compound, symmetry, system, method, result
AuCuAl₄, "Cmme, No. 67", -, PBEsol, volume per atom 15.9 Å³/atom
yttrium scandate (YScO₃), "R3c, No. 161", "(11-20) slab, film 5.5 angstroms in thickness", LDA, VBM depth below vacuum 6.32 eV
B1 rubidium fluoride, -, "Cs atom occupying a Rb lattice site, sublattice concentration 1/16", PBE, a-axis length 5.769 angstrom; avg. dopant–NN distance (6 neighbors) 2.963 angstrom; volume change per atom 1.373 %
K2Te, Fm-3m, -, PBE, direction-averaged optical dielectric constant 3.480; zero-frequency electronic refractive index (directional average) 1.865; refractive index difference n_e − n_o 0.000